Within r2SCAN, La3Rh7Sn2 in #166 is found to have a mean Bader basin volume (La) of 20.9 Å³, a mean Bader basin volume (Rh) of 19.3 Å³ and a mean Bader basin volume (Sn) of 17.3 Å³.
Within r2SCAN, BaSr4Co2N4 in #130 is found to have a mean Bader basin volume (Ba) of 31.6 Å³, a mean Bader basin volume (Sr) of 20.4 Å³, a mean Bader basin volume (Co) of 23.4 Å³ and a mean Bader basin volume (N) of 20.0 Å³.
Within r2SCAN, CaCu3P2 in #12 is found to have a mean Bader basin volume (Ca) of 12.9 Å³, a mean Bader basin volume (Cu) of 12.4 Å³ and a mean Bader basin volume (P) of 20.0 Å³.
Within r2SCAN, Hf7B4C4 in #71 is found to have a mean Bader basin volume (Hf) of 11.9 Å³, a mean Bader basin volume (B) of 10.8 Å³ and a mean Bader basin volume (C) of 14.1 Å³.
Hf2TaCo in P4/mmm was studied in r2SCAN, where its mean Bader basin volume (Hf) equals 15.3 Å³, its mean Bader basin volume (Ta) equals 23.4 Å³ and its mean Bader basin volume (Co) equals 17.9 Å³.
Within r2SCAN, C2HN3 in Cmc21 is found to have a mean Bader basin volume (C) of 3.4 Å³, a mean Bader basin volume (H) of 1.7 Å³ and a mean Bader basin volume (N) of 8.7 Å³.
Ir2Te3 in #60 was studied in r2SCAN, where its mean Bader basin volume (Ir) equals 20.5 Å³ and its mean Bader basin volume (Te) equals 23.8 Å³.
Within r2SCAN, Mg2Pd2Pt4P in I4/mmm is found to have a mean Bader basin volume (Mg) of 5.9 Å³, a mean Bader basin volume (Pd) of 18.4 Å³, a mean Bader basin volume (Pt) of 21.7 Å³ and a mean Bader basin volume (P) of 9.4 Å³.
Within r2SCAN+rVV10, BaSr2MgO in #123 is found to have a mean Bader basin volume (Ba) of 33.4 Å³, a mean Bader basin volume (Sr) of 24.0 Å³, a mean Bader basin volume (Mg) of 55.6 Å³ and a mean Bader basin volume (O) of 18.3 Å³.
Ti2Nb5Mo in #139 was studied in r2SCAN, where its mean Bader basin volume (Ti) equals 12.7 Å³, its mean Bader basin volume (Nb) equals 18.9 Å³ and its mean Bader basin volume (Mo) equals 19.6 Å³.
Fe4Ta2O9 in #9 was studied in r2SCAN+U, where its mean Bader basin volume (Fe) equals 9.6 Å³, its mean Bader basin volume (Ta) equals 9.3 Å³ and its mean Bader basin volume (O) equals 12.5 Å³.
Within r2SCAN, MgPd4Ga2Al in #166 is found to have a mean Bader basin volume (Mg) of 5.3 Å³, a mean Bader basin volume (Pd) of 19.8 Å³, a mean Bader basin volume (Ga) of 13.3 Å³ and a mean Bader basin volume (Al) of 6.4 Å³.